Computed values

At the phonons at Γ and the response to a field (r²SCAN+rVV10) level, Zr$_2$N$_2$S in P6$_3$/mmc, No. 194 shows a static permittivity, as AMSET was given it of 21.2 and a polar phonon's effective energy of 67 meV. According to r2SCAN, α-Zr2O(PO4)2 in C2/m has a formation energy of -3.1 eV per atom. At the Boltzmann equation in the hybrid HSE06 level, BaGa2Se4 in Cccm (temperature: 300) shows a mean lattice thermal conductivity at 300 K by the Boltzmann equation in HSE06 of 2.06 W/(m K), a lattice thermal conductivity in its worst direction at 300 K by the Boltzmann equation in HSE06 of 1.18 W/(m K), a ratio of the best direction's lattice thermal conductivity to the worst's at 300 K by the Boltzmann equation in HSE06 of 3.17, a mean width of the phonons, as a share of their frequency, at 300 K by the Boltzmann equation in HSE06 of 1.79 % and a share of the lattice thermal conductivity that is tunnelling between modes at 300 K by the Boltzmann equation in HSE06 of 4.78 %. At the r²SCAN+rVV10 level, MgCd4Te5 in I-4 shows a density of 5.38 g/cm³, an energy above competing phases of 2 meV/atom and a cohesive energy of 2.58 eV/atom. According to PBEsol with the coupling to phonons, with spin-orbit coupling, Sr$_3$Ir$_4$Ga$_4$ in I$\bar{4}$3m, No. 217 has a Sommerfeld coefficient γ, with spin-orbit coupling of 26.08 mJ/(mol K²). According to r2SCAN, the Sc$_{12}$Ni$_6$Si(211) surface in Im$\bar{3}$, No. 204 has a work function of 3.2 eV. Experimentally, BiAsO4 (P21/c) has a refractive index of 2.2 (rooseveltite, at 589 nm). At the HSE06, of the electrons alone, at long wavelengths level, BiAsO4 in P21/c shows a birefringence of 0.100 and a refractive index of 2.052. According to HSE06, ZnGeAsP in I212121 has a volume of 21 Å³ per atom. According to r2SCAN, Na2MgGeO4 in Pc has a density of 3.22 g/cm³, an energy above competing phases of -6 meV/atom and a cohesive energy of 4.60 eV/atom. At the G0W0 with spin-orbit coupling level, BaBi$_2$O$_4$ in C2/m, No. 12 shows a calculated band gap of 4.0 eV. At the r²SCAN+rVV10 level, Bi7Ta3O18 in P1 shows a bulk modulus of 90 GPa. At the Boltzmann equation in r²SCAN, with Mn's mass set to 24.3 level, MnAl2O4 spinel in Fd-3m (temperature: 300, mass of: Mn, mass: 24.3) shows a mean width of the phonons, as a share of their frequency, at 300 K by the Boltzmann equation in r2SCAN, with one element's mass changed of 1.10 %, a share of the lattice thermal conductivity that is tunnelling between modes at 300 K by the Boltzmann equation in r2SCAN, with one element's mass changed of 4.00 %, a share of the heat-carrying phonons' scattering that is by four-phonon collisions at 300 K by the Boltzmann equation in r2SCAN, with one element's mass changed of 3.0 % and a free path beyond which half of the heat is carried at 300 K by the Boltzmann equation in r2SCAN, with one element's mass changed of 48.6 nm. According to r²SCAN+rVV10, the K$_2$ThS$_3$(10$\bar{1}$) surface in C2/m, No. 12 has an ionization energy of 5.0 eV. At the r2SCAN level, MgZr$_3$Zn$_4$ in I4/mmm, No. 139 shows a product of λ and the phonons' mean square energy in r2SCAN of 66 meV² and a logarithmic mean energy of the phonons that couple of 13.8 meV. According to r2SCAN, the CuMg$_3$O$_4$(100) surface in Pm$\bar{3}$m, No. 221 has a surface energy of 1.0 J/m². According to r²SCAN+D4, the (01-18) surface of Sb8Te3 in R-3m has a surface energy of 0.4 J/m². At the r2SCAN level, PrNdSb in I4/mmm, No. 139 shows a width of the hyperbolic range of photon energy of 0.00 eV, a chroma C* of 2, a lightness L* of 71, a redness a* of -2, a yellowness b* of 1 and a least plasma energy over polarisations of 2.26 eV. At the HSE06 level, defect chalcopyrite ZnGa2S4 in I-4 shows a calculated band gap of 3.6 eV. At the r2SCAN level, the (011) surface of Ag2AsSe3 in Imm2 shows a surface energy of 0.2 J/m². According to Ziman's formula (on r²SCAN's electron-phonon coupling, with PBEsol's spin-orbit correction), W$_2$AlSi$_3$ in P4mm, No. 99 has a rise of the phonon-limited resistivity with temperature at 300 K of 0.404 % per K. At the HSE06 level, LuTiSbO$_6$ in P312, No. 149 shows a calculated least direct gap of 4.76 eV, a density of 6.69 g/cm³ and an energy above competing phases of 22 meV/atom. According to r2SCAN, the SrLa$_2$O$_4$(001) surface in Cmce, No. 64 (remark: may be polar) has a surface energy of 1.6 J/m². According to a photodiode's simulation (drift-diffusion, with HSE06's gap and AMSET on r²SCAN's bands), Hg$_3$HfSe$_2$Cl$_6$ in P2$_1$/c, No. 14 has a photodiode bandwidth of 1.02 GHz, a bandwidth-efficiency product of 1.02 GHz, a saturation current density of 135.2 A/cm² and a quantum efficiency at 266 nm of 100 %. According to r2SCAN, TiCrRh2B2 in P-62m has a shear modulus of 131 GPa and a Young's modulus of 331 GPa.